Ta1 Te6 Zr2 (space group P-3m1)
functional: LDA
density of states within about 0.2 eV of the Fermi energy: 0.491 states/eV per atom